## Zr2NbRh [P4/mmm]
DFT-HSE06 results
DOS near EF (about ±0.2 eV): 0.828 states/eV per atom
Fermi velocity averaged over the Fermi surface: 4.097 10⁵ m/s

## Hf4InC2Te [Amm2]
N12 results
DOS near EF (about ±0.4 eV): 0.255 states/eV per atom

## Ba2IrZnN [P4/mmm]
AM05 results
DOS near EF (about ±0.4 eV): 0.526 states/eV per atom

## La8As3Se5 [R-3m], point defect I_Se (site 1 of 3), substitution level 1/10
DFT-r2SCAN results
DOS near EF (about ±0.4 eV): 0.489 states/eV per atom

## RhGaSe3, 2D sheet
DFT-PBEsol results
E_vac − E_CBM: 4.73 eV

## Ta4NiPt3Si4 [P-43m]
DFT (LDA) results
DOS near EF (about ±0.4 eV): 0.881 states/eV per atom

## LiH3N3C3O3Cl [R3m], point defect V_O (q = 0), vs. pure elements, 28 atoms/cell
DFT-HSE06 results
formation energy: 4.31 eV

## MnNi3Ga, slab model of the (110) surface, around 8 Å in thickness, indices relative to the ordered structure's axes
HISS results
DOS near EF (about ±0.2 eV): 0.244 states/eV per atom
DOS spin polarization near EF: 5.39 %
highest spin moment of any atom: 4.229 μ_B

## Cs2NaMnH6 [P-3m1], (11-20) facet, 9.3 Å thick film
MS0 results
total magnetic moment per atom: 0.20 μ_B/atom

## CrP, slab model of the (100) surface, about 9 Å thick, with molybdenum in place of the outermost chromium
DFT-r2SCAN results
calculated Eg: 0.00 eV

## L12 PtNi3
PET-OMat-S (machine-learned potential) results
volume: 12.1 Å3/atom

## YScPd2Ga2 [P-3m1], (10-10) surface, 11.4 Å film
WC results
DOS near EF (about ±0.2 eV): 0.791 states/eV per atom